DFT results

Compound  Functional  Shear modulus (isotropic average) [GPa]  Orientation-averaged Young's modulus [GPa]  Polycrystalline Poisson's ratio ν  Stiffness matrix element C11 [GPa]  Stiffness matrix element C12 [GPa]  Stiffness matrix element C13 [GPa]
Ti₂GaN MAX phase  HSEsol  133  323  0.216  367  91.8  114